Calculated properties

HISS run on an O vacancy with added 2 H near the interface of amorphous SiO2 on amorphous InGaZnO4 (model 2), 1.3 Å into the amorphous InGaZnO4 from interface 2 (remark: one site in one model; not checked against measurements) finished: E_B (positive = exothermic binding) from 2 atomic H, same charge 0 on both sides of the reaction = 4.28 eV, −ΔE for the capture of 2 free H atoms, E_F at the CBM of a-InGaZnO₄ = 5.27 eV
r²SCAN run on a Si vacancy with added 2 H near the interface of SiO2 on Si(001) (model 3), 3.4 Å into the Si from interface 1 (remark: one site in one model; includes a wider rearrangement of the stack; not checked against measurements) finished: E_B (positive = exothermic binding) from 2 atomic H, same charge -1 on both sides of the reaction = 5.90 eV, E_B (positive = exothermic binding) from 2 atomic H, same charge -2 on both sides of the reaction = 5.90 eV, binding energy (positive if bound) relative to 2 free H atoms (Fermi level at the CBM of Si) = 5.90 eV
HISS run on V_O + 2 H near the a-HfO₂/a-InGaZn₄O₇ interface, at a depth of 1.0 Å in amorphous HfO₂ from interface 1 (remark: one site in one model; the defect moves or rebonds away from this site; a lower structure may be missing; the passivant doesn't stay bonded at the defect; its depth differs with its charge; not checked against measurements) finished: total detachment energy of 2 H to free atoms, Fermi level at the valence band edge of amorphous InGaZn₄O₇ = 12.01 eV, E_B (positive = exothermic binding) from 2 atomic H, midgap E_F in a-InGaZn₄O₇ = 8.61 eV, −ΔE for the capture of 2 free H atoms, E_F at the CBM of a-InGaZn₄O₇ = 5.22 eV
r²SCAN run on V_O + 2 H near the a-Al₂O₃/a-InGa₃Zn₂O₈ interface, at a depth of 5.2 Å in amorphous Al₂O₃ from interface 1 (remark: one site in one model; a lower structure may be missing; the passivant doesn't stay bonded at the defect; not checked against measurements) finished: total detachment energy of 2 H to free atoms, Fermi level at the valence band edge of amorphous InGa₃Zn₂O₈ = 8.81 eV, E_B (positive = exothermic binding) from 2 atomic H, midgap E_F in a-InGa₃Zn₂O₈ = 7.10 eV
HISS run on V_O + 2 H near the a-Al₂O₃/a-InGaZnO₄ interface, at a depth of 2.0 Å in amorphous Al₂O₃ from interface 1 (remark: one site in one model; a lower structure may be missing; not checked against measurements) finished: E_B (positive = exothermic binding) from 2 atomic H, same charge +2 on both sides of the reaction = 4.81 eV, −ΔE for the capture of 2 free H atoms, E_F at the CBM of a-InGaZnO₄ = 4.81 eV
HISS run on V_O + 2 H near the a-HfO₂/a-In₂O₃ interface, at a depth of 2.0 Å in amorphous HfO₂ from interface 1 (remark: one site in one model; a lower structure may be missing; the passivant doesn't stay bonded at the defect; not checked against measurements) finished: total detachment energy of 2 H to free atoms, Fermi level at the valence band edge of amorphous In₂O₃ = 12.46 eV, E_B (positive = exothermic binding) from 2 atomic H, midgap E_F in a-In₂O₃ = 9.50 eV, −ΔE for the capture of 2 free H atoms, E_F at the CBM of a-In₂O₃ = 6.54 eV
r²SCAN run on V_O + 2 H near the a-HfO₂/a-InGa₃Zn₂O₈ interface, at a depth of 1.4 Å in amorphous InGa₃Zn₂O₈ from interface 1 (remark: one site in one model; includes a wider rearrangement of the stack; a lower structure may be missing; the passivant doesn't stay bonded at the defect; not checked against measurements) finished: E_B (positive = exothermic binding) from 2 atomic H, same charge +2 on both sides of the reaction = 5.97 eV, total detachment energy of 2 H to free atoms, Fermi level at the valence band edge of amorphous InGa₃Zn₂O₈ = 10.52 eV, E_B (positive = exothermic binding) from 2 atomic H, midgap E_F in a-InGa₃Zn₂O₈ = 8.81 eV, −ΔE for the capture of 2 free H atoms, E_F at the CBM of a-InGa₃Zn₂O₈ = 7.10 eV
HISS run on V_O + 2 H near the a-HfO₂/a-In₃GaZn₂O₈ interface, at a depth of 0.0 Å in amorphous HfO₂ from interface 2 (remark: one site in one model; includes a wider rearrangement of the stack; a lower structure may be missing; the passivant doesn't stay bonded at the defect; a nearby site is lower; a lower state of another sort isn't counted; not checked against measurements) finished: total detachment energy of 2 H to free atoms, Fermi level at the valence band edge of amorphous In₃GaZn₂O₈ = 10.87 eV, E_B (positive = exothermic binding) from 2 atomic H, midgap E_F in a-In₃GaZn₂O₈ = 7.69 eV
r²SCAN run on oxygen vacancy complexed with 2 H in the vicinity of the interface of amorphous Al₂O₃ with bixbyite-type In₂O₃(001), depth into In₂O₃ (bixbyite) from interface 1: 4.7 Å (remark: one site in one model; the passivant doesn't stay bonded at the defect; not checked against measurements) finished: binding energy (positive if bound) relative to 2 free H atoms (Fermi level at the VBM of bixbyite In2O3) = 7.64 eV, binding energy (positive if bound) relative to 2 free H atoms (Fermi level at mid-gap of bixbyite In2O3) = 5.98 eV